Q: What does PBE0-D3(BJ) give for the gas-phase reaction cyclo[CH2CH2CH2CH2CH2CH2CH2CH2] → cyclo[CH2CH2CH2CH2CH2CH2CHCH] + H2 (remark: the same calculation in ωB97M-V missed its lab check on main-group barriers)?
A: The activation enthalpy of an individual reaction step at 298 K is 469.0 kJ/mol and the ΔS‡(298 K, 1 bar), single step is 9 J/(mol K).

Q: What does ωB97M-V//PBE0-D3(BJ) give for the gas-phase reaction SiMe(NMe2)3 + NH3 → Si(NH2)(NMe2)3 + CH4 (remark: not checked against measurements; the barrier from the reactants' complex may be much higher)?
A: The enthalpy of activation at 298 K (one step, relative to separated reactants) is 227.0 kJ/mol, the one-step Gibbs activation energy at 298 K and 1 bar with respect to the free reactants is 276 kJ/mol, the one-step Gibbs activation energy at 500 K and 1 bar with respect to the free reactants is 309 kJ/mol and the one-step Gibbs activation energy at 700 K and 1 bar with respect to the free reactants is 340 kJ/mol.